{"formula": "Sc/P co-substituted HfO2 (monoclinic, P21/c) with cation fractions of 6.25% and 6.25%, respectively", "case": "zero stress, one Hf28Sc2P2O64 special quasirandom structure (SQS)", "xc": "LDA", "remark": "not checked against measurements", "total energy relative to the ferroelectric orthorhombic phase (Pca21) [meV per formula unit]": -55.4}